Simulation summary

| Formula | Symmetry | System | Functional | Remark | Result |
|---|---|---|---|---|---|
| Zn2SnGeO6 | R3 | -0.8% biaxial strain in the (0001) plane | vdW-DF-cx | doubtful | hole eff. mass (directional harmonic avg.) 2.268 m_0 |
| HfZrGe<sub>2</sub>O<sub>8</sub> | C2/m | +1% axial strain in the [010] direction | GGA-PBE | - | hole eff. mass (directional harmonic avg.) 1.753 m_0; energy relative to the unstrained structure 1.059 meV per atom; tension-positive uniaxial stress 3.130 GPa |
| NaCl-type rubidium hydride | - | (001)-plane biaxial strain: +1.5% | vdW-DF-cx | - | hole eff. mass (directional harmonic avg.) 0.934 m_0; energy relative to the unstrained structure 1.098 meV per atom; mean in-plane normal stress in the tension-positive convention 0.409 GPa |
| K<sub>3</sub>TaNb<sub>2</sub>O<sub>9</sub> | Amm2 | (100)-plane biaxial strain: +1.5% | r²SCAN | doubtful | hole eff. mass (directional harmonic avg.) 1.648 m_0 |